{"formula": "Sc4AsS2", "sg": "P2_1/m", "xc": "DFT-r2SCAN", "electronic density of states near the Fermi level (within about 0.4 eV) [states/eV per atom]": 0.553}